Computed values

1. AlIrPt (P3m1): DFT-PBEsol in-plane ρ0 × λ (⊥ c) 7.459 10⁻¹⁶ Ω m², ρ × λ parallel to the c axis 37.74 10⁻¹⁶ Ω m²
2. B2NbTa (R-3m): DFT-PBE in-plane ρ0 × λ (⊥ c) 19.76 10⁻¹⁶ Ω m², ρ × λ parallel to the c axis 19.78 10⁻¹⁶ Ω m²
3. WC-type molybdenum monocarbide: LAK in-plane ρ0 × λ (⊥ c) 17.27 10⁻¹⁶ Ω m², ρ × λ parallel to the c axis 22.46 10⁻¹⁶ Ω m²
4. tetragonal cesium superoxide, P = 1 GPa: DFT-PBE in-plane ρ0 × λ (⊥ c) 23.52 10⁻¹⁶ Ω m², ρ × λ parallel to the c axis 8.324 10⁻¹⁶ Ω m²
5. CdI2-type nickel ditelluride: rev-vdW-DF2 in-plane ρ0 × λ (⊥ c) 12.60 10⁻¹⁶ Ω m²
6. hcp Cd (P63/mmc): DFT-PBEsol in-plane ρ0 × λ (⊥ c) 12.54 10⁻¹⁶ Ω m², ρ × λ parallel to the c axis 10.88 10⁻¹⁶ Ω m²
7. Cu3Rh (R-3m), lattice parameters set to Ru3Rh values: DFT-PBE in-plane ρ0 × λ (⊥ c) 7.595 10⁻¹⁶ Ω m², ρ × λ parallel to the c axis 9.787 10⁻¹⁶ Ω m²
8. zirconium ditelluride (P-3m1): vdW-DF-C09 in-plane ρ0 × λ (⊥ c) 25.50 10⁻¹⁶ Ω m², ρ × λ parallel to the c axis 56.71 10⁻¹⁶ Ω m²